crystal, system, theory, remark, result
a shorted capacitor of wurtzite Al0.67Sc0.33N (0001) between Ti-ended TiN(111) electrodes, "8 cation planes thick, ordered alloy with zigzag chains of the rarer cation, rock-salt TiN strained to fit the film, abrupt single-domain model, with 2/3 N added for each outermost cation at its top interface, polarized away from the top interface", PBEsol on r²SCAN+rVV10 geometries, the same calculation in HSE06 missed its lab check; the electrode is strained by up to 5.6%; an electrode reconstructed, electron SBH at the interface on the tail side of the polarization vector 1.62 eV; Φn (P pointing toward the interface) 1.40 eV; hole Schottky barrier height with polarization pointing away from the interface 1.25 eV; hole Schottky barrier height with polarization pointing toward the interface 1.46 eV
free pair of neutral rubidium atoms, "pair potential normalized to the Coulomb repulsion of the bare nuclei, lowest electronic state obtained", scalar-relativistic r²SCAN, not checked against measurements, screening function at an interatomic distance of 0.7 Å 0.0245; screening function at an interatomic distance of 0.8 Å 0.0177; screening function at an interatomic distance of 0.9 Å 0.0133; screening function at an interatomic distance of 1 Å 0.0101; screening function at an interatomic distance of 1.1 Å 0.00777; screening function at an interatomic distance of 1.2 Å 0.00601
amorphous phase of In-Ga-Zn-O with 3:2:1 cation stoichiometry, "O atom (bonded to 1 In, 1 Ga and 1 Zn; 3.78 Å from the defect) at an O vacancy (charge 0; the missing O was bonded to 2 In and 1 Zn; nearest metals In at 1.6 Å, In at 2.3 Å, Ga at 2.8 Å, Zn at 2.9 Å and Ga at 3.4 Å)", r²SCAN, not checked against measurements; a learned potential made the glass; with the core hole its sign may differ, "initial-state oxygen 1s core-electron binding energy minus its mean value in the film without defects -0.87 eV; initial-state contribution to the O 1s binding energy shift, referenced to the same atom with no defect present 0.01 eV"
surface reaction Al(N(CH3)2)3F(ads) → Al(N(CH3)2)2F(ads) + N(CH3)2(ads) on aluminum-terminated Al3Ta(110), -, optB88-vdW//rev-vdW-DF2, this method puts whole depositions too far uphill, "surface reaction energy ΔE, each adsorbate in its own cell -0.86 eV"
the gas-phase dissociative electron attachment e⁻ + GeCl2(NCMe) → GeCl(NCMe)⁻ (as loosely held pieces) + Cl, NCMe: acetonitrile, ωB97M-V//ωB97X-D3(BJ), not checked against measurements, thermochemical reaction threshold ΔE(0 K) 2.82 eV
ferroelectric Pca2_1 Hf0.5Zr0.5O2(001) film sandwiched between W(110) electrodes under short-circuit conditions, "single-domain cation-ordered film of 10 cation layers, sharp interfaces, bcc W electrodes strained to the film lattice, P relative to cubic fluorite", TASK on r²SCAN+rVV10 geometries, the same calculation in r2SCAN+rVV10 missed its lab check; includes any change in the interface's bonding, ΔΦB for electrons (P away from electrode − P toward electrode) -0.42 eV
single gas-phase pair of neutral Tc and Hf atoms, "lowest state identified, atoms colliding head-on, vs. initial relative kinetic energy", scalar-relativistic ωB97M-V, "not checked against measurements; lacks spin-orbit coupling, which matters here", r_min(E = 1 eV) 1.697 Å; r_min(E = 3 eV) 1.638 Å; r_min(E = 10 eV) 1.517 Å; r_min(E = 30 eV) 1.357 Å; r_min(E = 100 eV) 1.140 Å
gas-phase reaction Si(NiPr2)(OMe)3 → Si(NHiPr)(OMe)3 + propene, -, transition-state theory on r²SCAN-D4//PBE0-D3(BJ), not checked against measurements, log10 k∞ (s⁻¹) at 200 °C -18.2; log10 k∞ (s⁻¹) at 300 °C -12.7; log10 k∞ (s⁻¹) at 400 °C -8.8
dissociation of adsorbed SiH3Br into SiH3* and Br* on Si-terminated t-WSi2(112) (tetragonal), -, harmonic transition-state theory on RPBE//rev-vdW-DF2, -, "300 °C reverse rate constant per site at unit coverages, log10(k/s⁻¹) -2.9; log10 of the probability of reaction per surface impingement from the gas at 300 °C -7.9"
"monoclinic (P21/c) ZrO2 with La on 6.25% of the cation sites, Y on 6.25% of the cation sites and compensating vacancies on 3.12% of the O sites", "stress-free, one quasi-random Zr28La2Y2O62 cell", r²SCAN, not checked against measurements, orientationally averaged ε∞ 4.73
SnF4(001) facet, "top Sn atom (originally bonded to 6 F) carrying 3 Cl (the surface has 3 F fewer), in-plane supercell area: 1.65 nm2", r²SCAN+rVV10, a state may be metastable, "QTAIM charge of the Sn atom 2.44 e; sum of the Bader charges of the ligands -1.47 e; Δz(Sn), outward positive 0.66 Å; minimum bond length of the Sn atom to the surface 2.05 Å; number of unbroken bonds between the Sn atom and the surface 3"
amorphous In-Ga-Zn oxide (In:Ga:Zn = 4:1:1), "In atom (bonded to 5 O at 2.07 to 2.33 Å), defect-free, quenched sample 2", HSE06 on r²SCAN geometries, "such values missed their lab check, which had only other elements; a learned potential made the glass", quadrupole coupling constant C_Q of ¹¹⁵In -294 MHz
gas-phase reaction Nb(NtBu)I3 → Nb(NtBu)I2 + I, -, a collision-limit estimate on PBE0-D3(BJ), not checked against measurements, "log10(k∞,max/s⁻¹) at 200 °C -15.4; log10(k∞,max/s⁻¹) at 300 °C -9.5; log10(k∞,max/s⁻¹) at 400 °C -5.3"
"Ca/Hf co-doped zinc-blende Al0.75Sc0.25N (2.08% Ca and 2.08% Hf, as fractions of cation sites)", "fully relaxed Al34Sc12HfCaN48 supercell, one special quasi-random structure", HSE06 on r²SCAN+rVV10 geometries, not checked against measurements, "VBM position with the wurtzite VBM as zero, anion-aligned 0.28 eV; shift of the conduction band minimum from its wurtzite-phase value, referenced to the anions -0.94 eV"
Cl adatom defect in free-standing monolayer MoS2 (2H phase), -, rev-vdW-DF2, not checked against measurements, binding energy of the free neutral atom to the sheet (positive if bound) 0.98 eV
"the gas-phase dissociation 1,3,5-C6H3F3⁺ → C6H2F3⁺ (SMILES Fc1[c]c(F)cc(F)c1) + H", "parent molecule: 1,3,5-trifluorobenzene", ωB97M-V//ωB97X-D3(BJ), not checked against measurements, D(0 K) 5.09 eV
"nickel-doped ZrO2, monoclinic P21/c polymorph, 6.25% cation-site substitution, 3.12% of O sites vacant as compensation", "fully relaxed Zr30Ni2O62 supercell, one special quasi-random structure", r²SCAN, not checked against measurements, shortest pseudocubic lattice parameter 5.159 Å; intermediate-length cell edge in the pseudocubic setting 5.199 Å; pseudocubic long-axis length 5.330 Å
am-InGaZnO4, "O atom (of a hydroxyl; neighbours Zn at 1.94 Å (which has 4 O), In at 2.15 Å (5 O), In at 2.30 Å (5 O); H at 1.016 Å; 1.02 Å from the defect) at interstitial H (charge +1; as a hydroxyl; nearest metals In at 2.5 Å, Ga at 2.5 Å, Zn at 2.5 Å, In at 2.5 Å and In at 3.0 Å)", r²SCAN, "not checked against measurements; a learned potential made the glass; without the cell's charged background, about 0.2 eV higher per unit of positive charge; with the core hole its sign may differ", "initial-state oxygen 1s core-electron binding energy minus its mean value in the film without defects 0.92 eV; initial-state contribution to the O 1s binding energy shift, referenced to the same atom with no defect present 1.70 eV"
the reaction Al(acac)(CH3)* → Al(CH3)* + acac* on Cu(111), acac: acetylacetonate, RPBE//rev-vdW-DF2, this method puts whole depositions too far uphill, "surface reaction energy ΔE, each adsorbate in its own cell 2.02 eV"
AsCl2 + O⁻ channel of DEA to gaseous AsOCl2, -, r²SCAN-D4//ωB97X-D3(BJ), not checked against measurements, thermochemical reaction threshold ΔE(0 K) 2.01 eV
amorphous In-Ga-Zn oxide (In:Ga:Zn = 10:1:1), "O atom (bonded to 3 In; 2.94 Å from the defect) at an O vacancy (charge +2; the missing O was bonded to 3 In; nearest metals In at 2.3 Å, In at 2.5 Å, In at 3.0 Å, In at 3.2 Å and In at 3.5 Å)", HSE06 on r²SCAN geometries, such values missed their lab check; a learned potential made the glass, ¹⁷O quadrupole coupling C_Q (eQV_zz/h) 5.47 MHz
"breaking of the Sc-O bond in a cluster model of Sc2O3, Sc(OH)F(H2O)-OSc(OH)2(H2O), on reaction with H3PO4 in the aqueous phase", "3 added explicit waters, c(etchant) = 1 mol/L, via initial addition of the new group to the metal", LC-ωPBE-D3(BJ)/SMD//B3LYP-D4, "this method missed its lab check; includes the metal's uptake of water; the metal may hold too few waters; forms with a further bridge, which can be much lower, were left out", "free energy of the pre-reaction complex with respect to the isolated reactants at 25 °C -92.7 kJ mol⁻¹; Gibbs energy of activation Δ‡G for TS1 measured from the isolated reactants (formation of the Sc-O bond, 25 °C) -86.9 kJ mol⁻¹; free-energy difference at 25 °C (first intermediate, with the bond intact and a non-water entering group attached to the metal, minus separated reactants) -130.4 kJ mol⁻¹; G_rel of intermediate 2 after coordination of a new non-water ligand to the metal and before bond cleavage (25 °C, reference: separated reactants) -104.4 kJ mol⁻¹; Gibbs free energy change from the separated reactants to the product complex at 25 °C -103.9 kJ mol⁻¹"
rock-salt magnesium oxide, Se_O, HSE, -, "E_ZPL (electron capture, initial charge +1) 5.49 eV; Franck-Condon shift dFC for capture of an electron by a center of charge +1 0.98 eV; average vibrational quantum for electron capture by a centre of charge +1 72 meV; lower limit of the Huang-Rhys parameter for electron capture at q = +1 13.6; classical barrier for nonradiative electron capture in the +1 charge state 5.17 eV; luminescence band maximum for radiative capture of an electron by the defect with charge +1 4.51 eV"
B solutes at the symmetric Σ7 (21-30)[0001] tilt boundary in hcp Ru, "interstitial, 1.64 solute atoms/nm²", r²SCAN, -, shortest B–Ru interatomic distance 2.02 Å; Bader partial charge on the B solute -0.11 e; expansion normal to the boundary relative to the clean boundary 0.08 Å